compound & system & theory & remark & result \\
\hline
N diffusion along the coincidence interface of Mo(110) with Ta-terminated WC-type TaN(0001) & matched at 15:14 surface cells, rotated by 0.4°, TaN strained by 1.4% and -0.7% & DFT (r2SCAN) & this method missed its lab check; an idealized interface & migration barrier of the interstitial N (along [-111]) 2.52 eV; migration barrier of the interstitial N (along [1-12]) 2.52 eV \\
N diffusion along the coincidence interface between Rh (111) and the (0001) face of β-Si$_{3}$N$_{4}$ & 25:3 coincidence cell, rotation angle 30°, Si$_{3}$N$_{4}$ strained by 2% and 2% & RPBE & the same calculation in r2SCAN missed its lab check; an idealized interface & migration barrier of the interstitial N (along [-101]) 1.39 eV; migration barrier of the interstitial N (along [1-21]) 1.39 eV \\